TaNbSe8ICl (space group P1, No. 1) / r2SCAN+D3(BJ) / calculated density: 5.779 g/cm^3 / average nearest-neighbor distance ⟨dNN⟩: 2.543 angstrom / unit-cell edge length a: 6.577 angstrom / b lattice parameter: 7.173 angstrom / c-axis lattice parameter: 7.484 angstrom / average distance from Ta to its 8 nearest neighbors: 2.645 angstrom
ScCuZrSe4 (space group Imma), Hf substituting for Sc, 1 in 4 / PET-OMat-S (machine-learned potential) / substitutional energy: 0.71 eV